First-principles data

We ran HSE on La$_{3}$AlO (space group Pm$\bar{3}$m) (strained +1.12% in shear between [110] and [001]) and found that its theoretical VBM–CBM gap is 0.00 eV.
When Cu$_{5}$Si (space group Cmmm) is calculated with r²SCAN, the theoretical VBM–CBM gap is 0.00 eV.
We ran r2SCAN+rVV10 on α-Zn2V2O7 (space group C2/c) (-1.5% uniaxial strain along [001], other dimensions held) and found that its theoretical VBM–CBM gap is 2.66 eV.
We ran r2SCAN+SOC on HfPt2Au (space group I4/mmm) and found that its theoretical VBM–CBM gap is 0.00 eV.
We ran HSE12s on Zr2Cd3 (space group P4/nmm) (on the lattice of Zr2Au3) and found that its theoretical VBM–CBM gap is 0.00 eV.
When ZrNbW$_{2}$Ge$_{2}$ (space group P4mm) is calculated with HSE, the theoretical VBM–CBM gap is 0.00 eV.
We ran AM05+U+SOC on Mg$_{3}$Mn$_{3}$Se$_{4}$Te$_{2}$ (space group P3m1) (+3% equibiaxial strain in (0001)) (remark: not the ground state) and found that its theoretical VBM–CBM gap is 0.64 eV.
When YZrCu$_{2}$In$_{2}$ (space group P$\bar{6}$m2) is calculated with SOGGA11, the theoretical VBM–CBM gap is 0.00 eV.
We ran evGW0@r2SCAN on Na$_{2}$SiSeO$_{6}$ (space group R3) and found that its theoretical VBM–CBM gap is 6.36 eV.
We ran HSE on Ge$_{5}$Si$_{3}$ (space group Cm) (+2% equibiaxial strain in (010)) and found that its theoretical VBM–CBM gap is 0.85 eV.
We ran B3PW91 on K2NiF4-type Ca$_{2}$SiO$_{4}$ (space group I4/mmm) (strained +4.5% in shear between [001] and [100]) and found that its theoretical VBM–CBM gap is 6.42 eV.
We ran r2SCANh+SOC on In4P2AsSb (space group P3m1) (-1% biaxial strain in the (0001) plane) and found that its theoretical VBM–CBM gap is 0.36 eV.
We ran HSE on K$_{5}$H$_{4}$Br (space group Immm) and found that its theoretical VBM–CBM gap is 4.57 eV.
When Y$_{2}$AgAuTe (space group P$\bar{6}$m2) is calculated with TM, the theoretical VBM–CBM gap is 0.00 eV.
When Al$_{2}$Ga$_{2}$P$_{3}$As (space group P3m1) is calculated with HSE, the theoretical VBM–CBM gap is 2.18 eV.
When Cd$_{3}$ZnTe$_{4}$ (space group P$\bar{4}$m2) is calculated with DD-RSH-CAM, the theoretical VBM–CBM gap is 1.87 eV.